DFT results

compound; space group; case; theory; theoretical bandgap [eV]; experimental value
MgTe; Pmmn; -; HISS+SOC; 3.35; MgTe (zincblende, F-43m): band gap 3.4 eV (direct, low temperature)
Sr2Ir2Sn; C2/c; (100) surface, 9.9 Å film; r2SCAN; 0.00; -